Computed values

We ran HSE06 on a substitutional bismuth impurity at the indium site in bixbyite In<sub>2</sub>O<sub>3</sub> (space group Ia-3) (lowest formation energy configuration for each q) (remark: the supercell may bias an open shell's anisotropy; not checked against measurements) and found that its lowest principal value of the elastic dipole (positive if it expands the crystal) (charge +1, Fermi level at the valence band top) is 6.3 eV, its middle principal value of the elastic dipole (positive if it expands the crystal) (charge +1, Fermi level at the valence band top) is 6.7 eV and its highest principal value of the elastic dipole (positive if it expands the crystal) (charge +1, Fermi level at the valence band top) is 7.0 eV.
We ran r²SCAN+rVV10 on the reaction O-[C8H11O2Si]* + MoCl5 → O-MoCl4* + [C8H11O2Si]Cl at a full inhibitor layer of trimethoxy(phenyl)silane (bound by SiPh(OMe)3 + H* → SiC8H11O2* + CH4O; 2.1 per nm²), less one molecule per cell, on amorphous SiO2 with 4.1 OH per nm² (1.45 nm² cell) (remark: one patch of a glass that a learned potential made; the reference layer relaxed to a lower form; the slab has a lower form) and found that its Bader charge of the reacting O atom at the transition state is -1.49 e, its Bader charge of the reacting Si atom at the transition state is 3.12 e, its Bader charge of the reacting Mo atom at the transition state is 2.17 e and its Bader charge of the reacting Cl atom at the transition state is -0.67 e.
We ran RPBE//rev-vdW-DF2 on the reaction Rh(C2H4)2Cp(g) + 9 NH3(g) → Rh(s) + 9 HCN(g) + 31/2 H2(g) (remark: this method missed its lab check, putting depositions too far uphill) and found that its electronic reaction energy is 17.45 eV, its reaction free energy with each gas at 1 bar (200 °C) is 4.81 eV, its reaction free energy with each gas at 1 bar (300 °C) is 2.90 eV and its reaction free energy with each gas at 1 bar (400 °C) is 0.96 eV.
When a substitutional lithium impurity at the zirconium site in m-ZrO<sub>2</sub> (total magnetic moment 1 μB for q = -2 and 0 μB for q = -3) is calculated with HISS (remark: one charge is never the lowest (negative U); the host also self-traps holes; such values missed their lab check), the vertical emission energy if radiative (hole capture at charge -3) is 0.33 eV and the vertical photoionization energy (hole release from charge -2) is 3.61 eV.
When the electron-induced dipolar dissociation of gaseous SnHI<sub>3</sub> into I⁻ and SnHI<sub>2</sub>⁺ is calculated with B2GP-PLYP-D3(BJ)//ωB97X-D3(BJ) (remark: not checked against measurements), the thermochemical threshold energy at 0 K is 7.14 eV.
We ran optB88-vdW//rev-vdW-DF2 on SiCl<sub>3</sub>* on Si-terminated PtSi(011) (setting with b < a < c) (remark: the same calculation in rev-vdW-DF2 missed its lab check) and found that its formation energy (against HCl(g), SiH4(g) and H2(g)) is -3.63 eV.
We ran ωB97M-V/SMD//B3LYP-D4 on the aqueous cleavage of the Ge-Si bond of Ge(SiH3)(OH)2-SiH3 (a cluster model of SiGe) by HF2⁻ (4 further explicit waters, etchant at 1 mol/L, direct path with no adduct) (remark: this method missed its lab check; ωB97M-V's barriers for Ge and SiGe are far above those from measured etch rates) and found that its gas-phase electronic part of the Gibbs energy barrier at 25 °C is 3.9 kJ/mol, its continuum solvation part of the Gibbs energy barrier at 25 °C is 78.0 kJ/mol, its zero-point part of the Gibbs energy barrier at 25 °C is -4.1 kJ/mol, its thermal enthalpy part of the Gibbs energy barrier at 25 °C is -3.0 kJ/mol and its entropic (-TΔS) part of the Gibbs energy barrier at 25 °C is 58.7 kJ/mol.
When adsorbed HI on Co(0001) is calculated with r²SCAN+rVV10//rev-vdW-DF2 (remark: the same calculation in rev-vdW-DF2 missed its lab check), the adsorption energy (negative if bound) is -0.70 eV.